Computed values

Within r2SCAN, the (H_i–H_i) defect complex in h-BN (expt. lattice, Q = 0) is found to have a q_Bader(B) averaged over 6 atoms 2.4 Å from the defect center of 2.22 e, a q_Bader(N) averaged over 2 atoms 2.4 Å from the defect center of -2.21 e, a q_Bader(N) averaged over 4 atoms 2.5 Å from the defect center of -2.21 e and a q_Bader(B) averaged over 2 atoms 3.4 Å from the defect center of 2.22 e.
Within r2SCAN, B trapped at a vacancy of N in TaN (P-6m2) (B next to 6 Ta) is found to have a q_Bader(B) of -1.32 e and a boron atomic volume V from Bader partitioning of 10.0 Å^3.
Within r2SCAN, B on Ga's site next to F on N's site in wurtzite GaN (P63mc) (charge +2, atom: B with 3 N at 1.52 to 1.53 Å, part of the defect) is found to have a net Bader charge on B in the ground state of 2.20 e.
Within r2SCAN on r2SCAN+rVV10 geometries, a B atom (bonded to 3 Cl, and to N of the surface) of intact adsorbed BCl3 on (0001) surface of β-Si3N4 with NH2 and NH coverages of 6.0 and 6.0 nm⁻² (coverage 0.67 × 10¹⁴ cm⁻²) is found to have a B Bader charge (ground state) of 2.10 e, an atoms-in-molecules (AIM) charge on B with the core vacancy present and its charge counted of 0.75 e and an adsorbate's uptake of Bader electrons in response to core ionisation (overstates the charge transfer) of 0.57.
Interstitial B at the I1 stacking fault on (0001) in Ru (P63/mmc) was studied in r2SCAN, where its QTAIM charge of B at the energetically most favorable site in the fault equals -0.12 e, its nearest-neighbor distance of B at the most stable fault site equals 2.012 Å, its boron Bader net charge away from the fault (bulk-like site) equals -0.12 e, its B nearest-neighbour distance far from the fault plane equals 2.017 Å and its relaxation volume Ω_rel in the bulk-like region distant from the fault equals 8.7 Å^3.
A B atom (bonded to 3 F, and to O of the surface) of intact adsorbed BF3 on amorphous HfO2 with 6.7 OH per nm² (coverage 0.84 per nm²) was studied in r2SCAN on r2SCAN+rVV10 geometries (remark: one small patch, and a learned potential made the glass; a bond of the surface opens), where its B Bader charge (ground state) equals 2.45 e, its atoms-in-molecules (AIM) charge on B with the core vacancy present and its charge counted equals 2.29 e and its adsorbate's uptake of Bader electrons in response to core ionisation (overstates the charge transfer) equals 0.48.
Within r2SCAN, the (O_i–B_Ge) defect complex in α-Ge (at the measured lattice, charge -1, atom: B with 1 O at 1.37 Å and 3 Ge at 2.15 to 2.17 Å, part of the defect) is found to have a net Bader charge on B in the ground state of 0.74 e.
A B atom (in B2H6; bonded to 3 H, and to Si and Ti of the surface) of reacted B2H6 (rearranged) on bare C54-TiSi2(001) (coverage 0.64 per nm²) was studied in r2SCAN on r2SCAN+rVV10 geometries (remark: the thin slab distorts; the surface is metastable, as it has a lower form; other products may be lower), where its B Bader charge (ground state) equals 0.78 e, its atoms-in-molecules (AIM) charge on B with the core vacancy present and its charge counted equals -0.57 e and its adsorbate's uptake of Bader electrons in response to core ionisation (overstates the charge transfer) equals 0.75.
Within r2SCAN, B on Al's site next to O on N's site in wurtzite AlN (P63mc) (charge -1, atom: B with 3 N at 1.66 to 1.69 Å and 2 Al at 2.19 to 2.20 Å, part of the defect) is found to have a net Bader charge on B in the ground state of 0.76 e.
The (O_C–B_C) defect complex in 4H-SiC (4H polytype, charge -1, on the C site with 4 Si at 1.89 Å, atom: B with 4 Si at 1.92 to 1.99 Å, part of the defect) was studied in r2SCAN, where its net Bader charge on B in the ground state equals -2.42 e.
A B atom (in B2H5; bonded to 3 H and B, and to Si and Co of the surface) of reacted B2H6 (split into B2H5 (on Co and Si) and H (on Co)) on uncovered (111) face of CoSi2 with a terminal silicon–cobalt–silicon trilayer (coverage 0.91 × 10¹⁴ cm⁻²) was studied in r2SCAN on r2SCAN+rVV10 geometries (remark: other products may be lower), where its B Bader charge (ground state) equals 0.57 e, its atoms-in-molecules (AIM) charge on B with the core vacancy present and its charge counted equals -0.76 e and its adsorbate's uptake of Bader electrons in response to core ionisation (overstates the charge transfer) equals 0.94.
The (F_O–B_Si) defect complex in quartz (SiO2) (P3221, no. 154) (charge 0, atom: B with 3 O at 1.36 to 1.37 Å, part of the defect) was studied in r2SCAN, where its net Bader charge on B in the ground state equals 2.40 e.